We ran GGA-PBEsol on AlAs in F$\bar{4}$3m, no. 216 (pure shear stress on the (110) plane in the [1$\bar{1}$0] direction) and found that its true stress in shear at 1.4% strain is 0.38 GPa, its true stress in shear at 3.5% strain is 0.93 GPa, its true stress in shear at 7% strain is 1.82 GPa, its true stress in shear at 10.5% strain is 2.64 GPa, its true stress in shear at 14% strain is 3.37 GPa and its true stress in shear at 17.5% strain is 3.99 GPa. When In2O3 in Ia-3 (bixbyite-type structure, in shear on (011) along [100], other stresses relaxed) is calculated with RPBE, the true stress in shear at 1.4% strain is 0.74 GPa, the true stress in shear at 3.5% strain is 1.83 GPa, the true stress in shear at 7% strain is 3.62 GPa, the true stress in shear at 10.5% strain is 5.31 GPa, the true stress in shear at 14% strain is 6.84 GPa and the true stress in shear at 17.5% strain is 8.07 GPa. We ran RPBE on InAs in F$\bar{4}$3m, no. 216 (pure shear stress on the (111) plane in the [1$\bar{1}$0] direction) and found that its true stress in shear at 1.4% strain is 0.28 GPa, its true stress in shear at 3.5% strain is 0.69 GPa, its true stress in shear at 7% strain is 1.35 GPa, its true stress in shear at 10.5% strain is 1.96 GPa, its true stress in shear at 14% strain is 2.50 GPa and its true stress in shear at 17.5% strain is 2.96 GPa. We ran RPBE on WC in P$\bar{6}$m2, no. 187 (structure type WC, shear plane (0001), shear direction [2$\bar{1}$$\bar{1}$0], other σ$_{ij}$ = 0) and found that its true stress in shear at 1.4% strain is 4.08 GPa, its true stress in shear at 3.5% strain is 10.1 GPa, its true stress in shear at 7% strain is 19.7 GPa, its true stress in shear at 10.5% strain is 28.1 GPa and its true stress in shear at 14% strain is 34.7 GPa. We ran GGA-PBEsol on SrF$_2$ in Fm$\bar{3}$m, no. 225 (cubic fluorite, shear plane (001), shear direction [100], all other σ$_{ij}$ = 0) and found that its true stress in shear at 1.4% strain is 0.44 GPa, its true stress in shear at 3.5% strain is 1.10 GPa, its true stress in shear at 7% strain is 2.21 GPa, its true stress in shear at 10.5% strain is 3.31 GPa, its true stress in shear at 14% strain is 4.39 GPa and its true stress in shear at 17.5% strain is 5.47 GPa. We ran RPBE on Al$_3$Ni$_2$ in P$\bar{3}$m1, no. 164 (D5₁₃, shear plane (10$\bar{1}$1), shear direction [$\bar{1}$2$\bar{1}$0], other five stress components held at zero) (remark: the indices depend on the axes' setting, which may be turned 180° about c from the usual one) and found that its true stress in shear at 1.4% strain is 1.14 GPa, its true stress in shear at 3.5% strain is 2.81 GPa, its true stress in shear at 7% strain is 5.48 GPa, its true stress in shear at 10.5% strain is 7.97 GPa, its true stress in shear at 14% strain is 10.1 GPa and its true stress in shear at 17.5% strain is 12.0 GPa. When Ni2Si in Pnma (Co2Si-type structure, axes b < a < c, in shear on (010) along [100], other stresses relaxed) is calculated with RPBE, the true stress in shear at 21% strain is 5.86 GPa and the true stress in shear at 24.5% strain is 5.10 GPa. When Pd$_2$Si in P$\bar{6}$2m, no. 189 (structure type Fe$_2$P, shear plane (01$\bar{1}$0), shear direction [0001], other σ$_{ij}$ = 0) is calculated with GGA-PBEsol, the true stress in shear at 1.4% strain is 1.53 GPa, the true stress in shear at 3.5% strain is 3.78 GPa and the true stress in shear at 7% strain is 7.35 GPa.